compound, system, method, closest-contact distance between adsorbate H and surface Ge atoms not bonded to each other [Å], maximum change in C–H bond length upon adsorption [Å]
"W(NtBu)2(NMe2)2 adsorbed on Ge(100)-(2×1), with one H on each dimer atom", 0.39 intact molecules per nm², r2SCAN+rVV10, 3.10, 0.011